Computed values

r2SCAN+rVV10 predicts that the reaction Si-O + HF → Si-F + H-O of one molecule with one Si-O bond in porous OSG (SiCOH) network of composition Si27C18O45H54 with three Si atoms for every two methyl groups (product of the attack on Si with 3 O and 1 C neighbours, at one 1.62 Å bond chosen for a low-lying transition state, the departing O joined to 2 Si at 136° to the bond) (remark: the glass is a bond-switching model) has a distance of the departing oxygen atom from the attacked silicon atom of 3.39 Å, a distance between the attacked Si and the F of the molecule of 1.60 Å, an internuclear distance r from the transferred H to the F of the attacking molecule of 2.59 Å and a d(O_leaving–H_transferred) of 0.97 Å.